First-principles data

We ran DFT (PBEsol) on Cs₃At₂IBr₃Cl₃ (Cm, No. 8) and found that its modulus of rigidity (Hill average) is 5.10 GPa, its polycrystalline Young's modulus (Hill) is 13.22 GPa, its νH is 0.295, its longitudinal wave velocity of the polycrystalline aggregate is 1.916 km s⁻¹ and its shear sound speed (polycrystalline) is 1.033 km s⁻¹.
When Co4Ti3Ni (Im-3m) is calculated with EAM (force field), the modulus of rigidity (Hill average) is 30.16 GPa, the polycrystalline Young's modulus (Hill) is 84.23 GPa, the single-crystal elastic constant C11 is 136.7 GPa, the single-crystal elastic constant C12 is 134.6 GPa, the single-crystal elastic constant C44 is 95.47 GPa and the νH is 0.396.
When delafossite ScCuO2 (R-3m) is calculated with PET-OMAD-S (machine-learned potential), the modulus of rigidity (Hill average) is 32.51 GPa, the polycrystalline Young's modulus (Hill) is 90.64 GPa, the single-crystal elastic constant C11 is 202.5 GPa, the single-crystal elastic constant C12 is 77.55 GPa, the single-crystal elastic constant C13 is 102.9 GPa and the single-crystal elastic constant C33 is 378.8 GPa.
We ran PET-OMat-S+D3(BJ) (machine-learned potential) on Ga₃B₂As₄Sb (R3m, No. 160) and found that its modulus of rigidity (Hill average) is 47.89 GPa, its polycrystalline Young's modulus (Hill) is 120.1 GPa, its single-crystal elastic constant C11 is 145.8 GPa, its single-crystal elastic constant C12 is 48.56 GPa, its single-crystal elastic constant C13 is 41.32 GPa and its single-crystal elastic constant C33 is 181.0 GPa.
When Sr4MgS5 (I4/mmm) is calculated with PET-MAD-S 1.6 (machine-learned potential), the modulus of rigidity (Hill average) is 35.59 GPa, the polycrystalline Young's modulus (Hill) is 87.57 GPa, the single-crystal elastic constant C11 is 97.69 GPa, the single-crystal elastic constant C12 is 41.71 GPa, the single-crystal elastic constant C13 is 21.82 GPa and the single-crystal elastic constant C33 is 121.1 GPa.
When In₅AlAs₃Sb₃ (P3m1, No. 156) is calculated with DFT (PBEsol), the modulus of rigidity (Hill average) is 23.49 GPa, the polycrystalline Young's modulus (Hill) is 60.92 GPa, the single-crystal elastic constant C11 is 85.20 GPa, the single-crystal elastic constant C12 is 35.13 GPa, the single-crystal elastic constant C13 is 28.69 GPa and the single-crystal elastic constant C33 is 93.88 GPa.
When ordered BaMg₀.₅Cd₁.₅Sb₂ (C222, No. 21) is calculated with HSE06 hybrid DFT, the modulus of rigidity (Hill average) is 14.45 GPa, the polycrystalline Young's modulus (Hill) is 38.40 GPa, the ω_max(Γ) of the simulation cell is 227.2 cm⁻¹, the ΔE_mix vs. I4/mmm BaMg₂Sb₂ and I4/mmm BaCd₂Sb₂ is -4.653 meV atom⁻¹, the νH is 0.329 and the longitudinal wave velocity of the polycrystalline aggregate is 3.069 km s⁻¹.
When CaSnTi2O6 (Amm2) is calculated with PET-OMAD-S (machine-learned potential), the modulus of rigidity (Hill average) is 50.65 GPa, the polycrystalline Young's modulus (Hill) is 128.5 GPa, the νH is 0.268, the longitudinal wave velocity of the polycrystalline aggregate is 5.864 km s⁻¹, the shear sound speed (polycrystalline) is 3.300 km s⁻¹ and the Debye characteristic temperature from elastic data is 470.8 K.
We ran PET-OMat-S (machine-learned potential) on ordered Mg₀.₂₅Hg₀.₅Zn₀.₂₅Se (P4̄2m, No. 111) and found that its modulus of rigidity (Hill average) is 17.24 GPa, its polycrystalline Young's modulus (Hill) is 45.87 GPa, its single-crystal elastic constant C11 is 59.59 GPa, its single-crystal elastic constant C12 is 38.23 GPa, its single-crystal elastic constant C13 is 38.35 GPa and its single-crystal elastic constant C33 is 56.74 GPa.
We ran PET-OMat-S (machine-learned potential) on Sc₂TiPtN (scandium titanium platinum nitride) (P4/mmm, No. 123) and found that its modulus of rigidity (Hill average) is 68.64 GPa, its polycrystalline Young's modulus (Hill) is 177.3 GPa, its single-crystal elastic constant C11 is 220.1 GPa, its single-crystal elastic constant C12 is 75.58 GPa, its single-crystal elastic constant C13 is 108.6 GPa and its single-crystal elastic constant C33 is 264.9 GPa.
We ran MACE-MPA-0 (machine-learned potential) on Sc2MnIr2Sn (P-3m1) and found that its modulus of rigidity (Hill average) is 44.31 GPa, its polycrystalline Young's modulus (Hill) is 118.0 GPa, its single-crystal elastic constant C11 is 208.4 GPa, its single-crystal elastic constant C12 is 78.00 GPa, its single-crystal elastic constant C13 is 64.90 GPa and its single-crystal elastic constant C33 is 215.0 GPa.
When RbNa2Sc3Se6 (Cm) is calculated with PET-OMat-S (machine-learned potential), the modulus of rigidity (Hill average) is 20.43 GPa, the polycrystalline Young's modulus (Hill) is 52.38 GPa, the νH is 0.282, the longitudinal wave velocity of the polycrystalline aggregate is 4.096 km s⁻¹, the shear sound speed (polycrystalline) is 2.257 km s⁻¹ and the Debye characteristic temperature from elastic data is 254.3 K.
We ran PET-MAD-S 1.6 (machine-learned potential) on Ti₄VMo₃C₄ (titanium vanadium molybdenum carbide) (R3m, No. 160) (remark: doubtful: the cell is unstable against strain in DFT) and found that its modulus of rigidity (Hill average) is 77.11 GPa, its polycrystalline Young's modulus (Hill) is 204.6 GPa, its single-crystal elastic constant C11 is 337.8 GPa, its single-crystal elastic constant C12 is 141.2 GPa, its single-crystal elastic constant C13 is 117.6 GPa and its single-crystal elastic constant C33 is 343.8 GPa.
When ordered MgS₀.₂Te₀.₈ (R3m, No. 160) is calculated with PET-MAD-S 1.6 (machine-learned potential), the modulus of rigidity (Hill average) is 13.66 GPa, the polycrystalline Young's modulus (Hill) is 36.56 GPa, the single-crystal elastic constant C11 is 59.60 GPa, the single-crystal elastic constant C12 is 26.99 GPa, the single-crystal elastic constant C13 is 24.65 GPa and the single-crystal elastic constant C33 is 68.00 GPa.
We ran MACE-MPA-0 (machine-learned potential) on intermetallic VNi₅ (Cmmm, No. 65) and found that its modulus of rigidity (Hill average) is 103.8 GPa, its polycrystalline Young's modulus (Hill) is 267.9 GPa, its νH is 0.291, its longitudinal wave velocity of the polycrystalline aggregate is 6.416 km s⁻¹, its shear sound speed (polycrystalline) is 3.483 km s⁻¹ and its Debye characteristic temperature from elastic data is 518.0 K.
When Nb₄CP₂N (P3̄m1, No. 164) is calculated with PET-OMat-S (machine-learned potential), the modulus of rigidity (Hill average) is 92.04 GPa, the polycrystalline Young's modulus (Hill) is 239.9 GPa, the single-crystal elastic constant C11 is 298.7 GPa, the single-crystal elastic constant C12 is 111.9 GPa, the single-crystal elastic constant C13 is 185.6 GPa and the single-crystal elastic constant C33 is 275.2 GPa.
When MgHgS2 (Pmn21) is calculated with PET-OMAD-S (machine-learned potential), the modulus of rigidity (Hill average) is 16.02 GPa, the polycrystalline Young's modulus (Hill) is 43.92 GPa, the ω_max(Γ) of the simulation cell is 345.6 cm⁻¹, the νH is 0.371, the longitudinal wave velocity of the polycrystalline aggregate is 3.933 km s⁻¹ and the shear sound speed (polycrystalline) is 1.783 km s⁻¹.
We ran PET-OMat-S (machine-learned potential) on ordered GeS₀.₅Se₁.₅ (C2, No. 5) and found that its modulus of rigidity (Hill average) is 10.03 GPa, its polycrystalline Young's modulus (Hill) is 24.66 GPa, its νH is 0.229, its longitudinal wave velocity of the polycrystalline aggregate is 2.683 km s⁻¹, its shear sound speed (polycrystalline) is 1.590 km s⁻¹ and its Debye characteristic temperature from elastic data is 170.9 K.
When GaAl₂PBi₂ (P3m1, No. 156) is calculated with PET-OMAD-S (machine-learned potential), the modulus of rigidity (Hill average) is 21.08 GPa, the polycrystalline Young's modulus (Hill) is 55.21 GPa, the single-crystal elastic constant C11 is 74.90 GPa, the single-crystal elastic constant C12 is 34.01 GPa, the single-crystal elastic constant C13 is 30.78 GPa and the single-crystal elastic constant C33 is 95.21 GPa.
We ran PET-MAD-S 1.6+D3(BJ) (machine-learned potential) on Sn₃S₅Se (Cm, No. 8) and found that its modulus of rigidity (Hill average) is 21.56 GPa, its polycrystalline Young's modulus (Hill) is 54.62 GPa and its νH is 0.266.
We ran PET-OMat-S (machine-learned potential) on KNa₂P (potassium sodium phosphide) (Fm3̄m, No. 225) and found that its modulus of rigidity (Hill average) is 11.64 GPa, its polycrystalline Young's modulus (Hill) is 29.68 GPa, its single-crystal elastic constant C11 is 36.15 GPa, its single-crystal elastic constant C12 is 14.86 GPa, its single-crystal elastic constant C44 is 12.36 GPa and its νH is 0.275.
When Hf4CuGeC2 (P-6m2) is calculated with PET-OMAD-S (machine-learned potential), the modulus of rigidity (Hill average) is 73.67 GPa, the polycrystalline Young's modulus (Hill) is 189.2 GPa, the single-crystal elastic constant C11 is 258.1 GPa, the single-crystal elastic constant C12 is 95.90 GPa, the single-crystal elastic constant C13 is 94.42 GPa and the single-crystal elastic constant C33 is 232.7 GPa.
When Ni2AuIn (P4/mmm) is calculated with SevenNet-l3i5 (machine-learned potential), the modulus of rigidity (Hill average) is 36.89 GPa, the polycrystalline Young's modulus (Hill) is 101.5 GPa, the single-crystal elastic constant C11 is 184.4 GPa, the single-crystal elastic constant C12 is 121.0 GPa, the single-crystal elastic constant C13 is 118.6 GPa and the single-crystal elastic constant C33 is 150.0 GPa.
We ran r2SCAN meta-GGA on KTlBr₂ (potassium thallium bromide) (P4/mmm, No. 123) and found that its modulus of rigidity (Hill average) is 7.52 GPa, its polycrystalline Young's modulus (Hill) is 19.80 GPa, its ω_max(Γ) of the simulation cell is 116.9 cm⁻¹, its ΔE_mix vs. Fm3̄m KBr and Fm3̄m TlBr is -3.079 meV atom⁻¹, its νH is 0.316 and its longitudinal wave velocity of the polycrystalline aggregate is 2.476 km s⁻¹.